DFT results

1. CrIrGa2 (Fm-3m), (110) surface, 4.3 Å film: HSE06 density of electronic states g(E) within roughly 0.2 eV on either side of the Fermi level 0.440 states/eV per atom, spin polarisation of the electronic states near the Fermi level -4.34 %, maximum atom-resolved spin moment 3.915 μB
2. TbNi4Au (F-43m), neutral Au-on-Ni antisite, 24-atom cell: PBEsol+DMFT largest lasting magnetic moment of any d shell in the paramagnetic regime 0.184 μB, maximum equal-time d-shell moment 1.013 μB
3. xifengite (Fe5Si3), Co_Si, 1/12 substitution: HSE06 net magnetic moment of the simulation cell (spin only) 49.68 μB
4. InAg2ScO4(10-10) slab (P-3m1, #164), 5.6 Å slab: HSE06 mean nearest-neighbour distance 2.050 Å, height difference between the highest and lowest nuclei in the film 4.728 Å, minimum nearest-neighbour distance 2.003 Å
5. SnGe3Te4 (Pm, #6), B_Ge (site 2 of 3), 1/12 substitution: rVV10 (remark: doubtful: the moment doesn't fit the electron count, so bands are partly filled on this k-mesh) calculated largest energy gap near the Fermi level 0.424 eV, calculated gap between the highest occupied and lowest unoccupied levels 0.000 eV
6. ScO2 (C2/m, #12), Se_O (next to 4 Sc), 1/16 substitution: r2SCAN calculated largest energy gap near the Fermi level 2.943 eV, calculated gap between the highest occupied and lowest unoccupied levels 2.943 eV
7. Pb6YSr (Fm-3m, #225), Sn_Pb, 1/24 substitution: optB88-vdW (remark: doubtful) density of electronic states g(E) within roughly 0.4 eV on either side of the Fermi level 0.433 states/eV per atom
8. Al2CuNiRu(110) slab (I4mm, #107), 8.4 Å slab: PBEsol E_surf 2.07 J m-2
9. Ti6Zr2Si7Ge (Cm, #8), neutral V_Si (site 1 of 5), 32-atom simulation cell, with respect to the elemental phases: r2SCAN ΔE_f 2.67 eV
10. GaNi2Pt (I-4m2, #119), neutral Pt_Ni (site 2 of 2), 32-atom simulation cell, with respect to the elemental phases: HSE06 (remark: doubtful: it includes the strain energy of another functional's geometry) ΔE_f 0.08 eV
11. AsSeCl (C2/m, #12), neutral Cl_Se, 36-atom simulation cell, with respect to the elemental phases: LDA (remark: doubtful: it includes the strain energy of another functional's geometry) ΔE_f -0.12 eV
12. SnZrMg(100) slab (P4/nmm, #129), 10.2 Å slab: r2SCAN density of electronic states g(E) within roughly 0.2 eV on either side of the Fermi level 0.605 states/eV per atom